Simulation summary

formula, symmetry, case, functional, remark, result
Pd_5/α-cristobalite SiO₂(101) with 4.9 single Si–OH groups per nm², -, "lowest-lying isomer found, unreacted with the support", r²SCAN+rVV10, this method missed its lab check; may include a change of the surface itself; rests on an intact structure that is metastable against reacting with the surface; the program warned about an electronic state, fragmentation energy into adsorbed clusters of 3 and 2 atoms 2.63 eV
F impurity in a Σ13 [1̄11](431) symmetric tilt boundary of BCC Mo, -, "interstitial impurity, 0.99 impurity atoms per nm²", PBEsol + Landauer transport, the same calculation in r2SCAN missed its lab check on pure metals' clean boundaries; may not be converged, additional specific resistance due to the solute 0.066 fΩ m²; Sharvin-corrected specific resistance 0.836 fΩ m²; average reflection probability R 50.7 %; Landauer conductance per unit area 0.6058 ×10¹⁵ S/m²
reduced-density amorphous InGaZnO₄ (ρ = 5.53 g cm⁻³), -, "O atom (bonded to 1 Ga and 3 Zn at 1.93 to 2.36 Å), no defects, quench #5", HSE06 on r²SCAN geometries, such values missed their lab check; a learned potential made the glass, NQCC C_Q for ¹⁷O 3.75 MHz
β-Ga₂O₃ (space group C2/m) doped with 1.6×10²¹ cm⁻³ Ti (4.17% substitution on the Ga sublattice), -, "periodically repeated neutral dopants, site with 6 O neighbors and point symmetry m, r2SCAN lattice constants of the pristine host, no SOC", LAK on r²SCAN geometries, "the same calculation in HSE06 missed its lab check; the band is ill-defined, so it's taken as rigid; dopant states pin the Fermi level, so the carrier count is an estimate", Fermi level with the valence band maximum set to zero 3.511 eV; shift of the absorption edge to higher energy 0.270 eV
gaseous Si(NMe2)3(OiPr)⁺, -, "doublet, cation of: tris(dimethylamino)(isopropoxy)silane", ωB97X-D3(BJ), -, Hirshfeld charge on Si 0.52 e; lowest net charge (Hirshfeld) on an individual dimethylamide ligand 0.02 e; maximum dimethylamido ligand charge (Hirshfeld) 0.31 e; OiPr Hirshfeld charge -0.03 e; Hirshfeld spin population on the Si atom 0.01; lowest integrated Hirshfeld spin density on a dimethylamido (NMe2) ligand 0.00
single interstitial Sb atom in a-SiO₂, -, "for q = -1, averaged over cells with only the lowest-energy site of each counted", r2SCAN, this method missed its lab check; a learned potential made the glass, distance from Sb to its nearest neighbor 2.09 Å
N dopant at the O site of amorphous In-Zn-O with cation ratio In:Zn = 5:1, -, "relative to half a molecule each of N₂ and O₂, electron chemical potential at the CBM, O site with original nearest neighbours Zn at 1.87, 1.91 Å and In at 2.03 Å", HISS, "a learned potential made the glass; not checked against measurements, and a related check on crystals missed; one site in one model", "defect formation energy, q = +1 5.35 eV; defect formation energy, q = -1 4.38 eV"
reaction of [Sr(H₂O)₉]²⁺ with H₃SiO₄⁻ in water to give [Sr(H₃SiO₄)(H₂O)₆]⁺ and 3 H₂O, -, "ligand, in any protonation state: silicate", r²SCAN-D4/SMD//B3LYP-D4 with no outer waters, the same calculation in ωB97M-V/SMD missed its lab check; the method's mean absolute error on like measurements is 8.8 log units, log10 K_assoc at T = 25 °C 5.1
Ruddlesden-Popper Sr2HfO4, -, "stress-free, space group P42/ncm, the ideal Ruddlesden-Popper cell's axes a ≤ b", r²SCAN+rVV10, not checked against measurements, mean interoctahedral B–X–B bond angle 170.9 deg
the gas-phase dissociative electron attachment e⁻ + GeMe4 → GeMe3⁻ + CH3, -, -, PBE0-D3(BJ)//ωB97X-D3(BJ), not checked against measurements, 0 K thermochemical threshold energy 2.24 eV
HfZrO₄, "Pc, #7", "nearest-neighbor C_O–C_O pair, orthorhombic (polar), alternating (001) atomic layers of Hf and Zr, defect charge 0, site 1 bond lengths O–Hf 2.12–2.24 Å (×2) and O–Zr 2.15–2.26 Å (×2), site 2 bond lengths O–Hf 2.13–2.25 Å (×2) and O–Zr 2.13–2.26 Å (×2)", r2SCAN, "such values missed their lab check, which had only other elements", "initial-state chemical shift of the hafnium 4f binding energy for one atom 5.2 Å from the centre of the defect, referenced to the perfect lattice -0.14 eV; initial-state chemical shift of the zirconium 3d binding energy for one atom 5.4 Å from the centre of the defect, referenced to the perfect lattice 0.14 eV"
clean Si(001)-(2×1) apart from the reaction site, -, "reaction H* + Br* → HBr(g) (recombinative desorption) at the two atoms of one dimer (Si-H and Ge-Br), cell cross-section 2.36 nm² parallel to the surface", r²SCAN+rVV10, -, "ΔE_ZPE of the reaction, with the products at infinite separation -0.09 eV"
the gas-phase reaction Zr(NMe2)3(OSiH3) → Zr(NMe2)2(OSiH3) + NMe2, -, -, a collision-limit estimate on PBE0-D3(BJ), not checked against measurements, log10 of the upper limit to the high-pressure-limit rate constant (s⁻¹) at 200 °C -18.9; log10 of the upper limit to the high-pressure-limit rate constant (s⁻¹) at 300 °C -12.1; log10 of the upper limit to the high-pressure-limit rate constant (s⁻¹) at 400 °C -7.3
OH-terminated a-WO₃ (4.1 OH/nm²) as a model for tungsten native oxide, -, "reaction [C4H12NSi]H* + Ru(EtCp)2 → [C4H12NSi]Ru(EtCp)* + EtCpH (Ru(EtCp)2 = bis(ethylcyclopentadienyl)ruthenium) at a full inhibitor layer of bis(dimethylamino)dimethylsilane (bound by SiMe2(NMe2)2 + 2 H* → SiC4H13N* + C2H7N; 2.0 per nm²), less one molecule per cell,, 1.46 nm² supercell, gas pressure 10 Pa", transition-state theory on optB88-vdW//r²SCAN+rVV10, not checked against measurements; a structure isn't fully relaxed; one patch of a glass that a learned potential made; with estimated vibrations, "log10 of net reaction events per site per second at 150 °C, disregarding competing reactions -27.9; log10 of net reaction events per site per second at 250 °C, disregarding competing reactions -21.8; log10 of net reaction events per site per second at 350 °C, disregarding competing reactions -18.5"
a-In-Zn-O (cation ratio In:Zn = 1:5), -, "O atom (bonded to 4 Zn; 3.11 Å from the defect) at an O vacancy holding one H (charge -1; as H on metal; the missing O was bonded to 1 In and 3 Zn; nearest metals Zn at 1.8 Å, Zn at 2.2 Å, In at 2.3 Å, Zn at 2.5 Å and Zn at 3.1 Å)", r2SCAN, "not checked against measurements; a learned potential made the glass; it may ionize in a larger cell; metals trap two of the electrons, and in HSE06 such forms are almost never as stable as charge +1; without the cell's charged background, about 0.2 eV higher per unit of positive charge; with the core hole its sign may differ", O 1s BE shift (initial state only) vs. mean O BE of the defect-free film 0.50 eV; initial-state ΔBE(O 1s) vs. the same atom without the defect 0.13 eV
gas-phase ion-pair formation e⁻ + InH2Ph → InHPh⁺ + H⁻ + e⁻, -, -, B2GP-PLYP-D3(BJ)//ωB97X-D3(BJ), not checked against measurements, 0 K thermochemical threshold energy 8.52 eV